Simulation summary

| compound | symmetry | system | theory | remark | result |
|---|---|---|---|---|---|
| Fr2SbAs2 | C2/m, No. 12 | - | HSE06 | - | calculated density 5.154 g/cc; nearest-neighbor distance averaged over all atoms 3.023 Å; unit-cell edge length a 10.10 Å; lattice parameter b 11.04 Å; c lattice constant 9.559 Å; angle β between the conventional lattice vectors a and c 119.8 degrees |
| Si7C | I-42m, No. 121 | - | HSE06 | doubtful: it includes the strain energy of another functional's geometry | ΔEf 0.1 eV atom⁻¹ |
| (1 0 0)-oriented LaSe2 surface | Immm, No. 71 | 4.3-Å-thick slab | PBEsol | - | ionization energy 4.9 eV |
| Sc3Ti5N8 | R-3m | - | PBEsol+DMFT | - | largest persistent d-electron local moment in the paramagnet 0.093 Bohr magnetons; largest equal-time local magnetic moment of any d shell 1.421 Bohr magnetons |
| AuNiV2 | P4/mmm, No. 123 | neutral gold vacancy defect (Va_Au), 32-atom simulation cell | HSE12 | - | near-Fermi-level density of states (DOS, window half-width ≈ 0.4 eV) 0.520 states/eV per atom |
| Ni3Pt5Si8 | Pm, No. 6 | cobalt-for-nickel substitution (Co_Ni) (site 1 of 3), substituted fraction x = 1/6 | OFR2 | doubtful: it includes the strain energy of another functional's geometry | substitution energy E_sub -0.2 eV |
| ordered CdSn0.5Ge0.5As2 | I-42m, No. 121 | neutral tin vacancy defect (Vac_Sn), 32-atom simulation cell | HSE06 | - | near-Fermi-level density of states (DOS, window half-width ≈ 0.4 eV) 0.312 states/eV per atom |
| (10-10)-oriented RuY6Sb2 surface | P-62m, No. 189 | 14.1-Å-thick slab | PBEsol | - | surface energy γ 1.0 J m⁻² |
| Hf5ZrS2Se10 | P1 | - | rev-vdW-DF2 | - | directional harmonic mean hole mass ⟨1/mh*⟩⁻¹ 0.302 m_0; mixing energy relative to Zr3SSe5 and Hf3SSe5 in the P31m structure 0.245 meV per atom |
| MoSnO4 | I41md, No. 109 | - | PBEsol | not the ground state | unit-cell edge length a 6.627 Å; c lattice constant 6.420 Å; calculated density 6.565 g/cc; nearest-neighbor distance averaged over all atoms 2.018 Å; closest atom–atom distance 2.005 Å |
| Ni2Pt4Fe3 | C2/m, No. 12 | - | OFR2 | - | near-Fermi-level density of states (DOS, window half-width ≈ 0.4 eV) 0.830 states/eV per atom; spin polarization around the Fermi energy -43.65 %; maximum local spin moment 3.141 Bohr magnetons |
| Pt2SSe3 | Pm | sheet, 2 layers | rVV10 | doubtful | E_vac − E_CBM 5.1 eV |
| MgZrPtPd | F-43m | (110) surface, 13.7 Å film | PET-OMAD-S (machine-learned potential) | - | surface energy γ 1.3 J m⁻² |
| Nb2TaHfS8 | C2/m, No. 12 | ultrathin sheet, 2L | rev-vdW-DF2 | - | calculated energy band gap 0.0 eV |
| ordered In0.25Ga0.75Se0.875S0.125 | P3m1, No. 156 | chlorine-for-selenium substitution (Cl_Se) (site 3 of 7), substituted fraction x = 1/21 | LDA | doubtful: it includes the strain energy of another functional's geometry | substitution energy E_sub 0.5 eV |
| C54-TiSi2 | - | rhodium-for-titanium substitution (Rh_Ti), 6.25% Rh substitution | SOGGA | - | near-Fermi-level density of states (DOS, window half-width ≈ 0.4 eV) 0.339 states/eV per atom |
| (1 1 0)-oriented W5Ta4Ti surface | P4/mmm, No. 123 | 6.8-Å-thick slab | PET-OMAD-S (machine-learned potential) | - | surface energy γ 3.0 J m⁻² |
| La2YAg | C2/m | neutral Ag interstitial, 32-atom cell | HSE06 | - | near-Fermi-level density of states (DOS, window half-width ≈ 0.4 eV) 0.927 states/eV per atom |
| Zn3HgCd2S6 | Pm, No. 6 | - | OFR2 | doubtful: it includes the strain energy of another functional's geometry | ΔEf -0.7 eV atom⁻¹ |
| CrLiSe2 | R-3m, No. 166 | - | PBEsol | - | bulk modulus B 56 GPa |
| (1 0 1)-oriented ThCr2Si2-type Ru2BaAs2 surface | - | 3.9-Å-thick slab | MACE-MPA-0 (machine-learned potential) | - | surface energy γ 1.1 J m⁻² |
| SrBa2S3 | P-3m1, No. 164 | - | PBEsol | - | calculated Eg (direct) 2.274 eV |
| RuTi3Sc2Li2O12 | P1, No. 1 | - | HSE06 | - | maximum local spin moment 1.554 Bohr magnetons |
| YbCuPbSe3 | Cmcm | neutral Pb vacancy, 36-atom cell | r²SCAN | - | average outward breathing displacement of the defect's nearest neighbours 0.052 Å; maximum host-atom displacement 0.230 Å |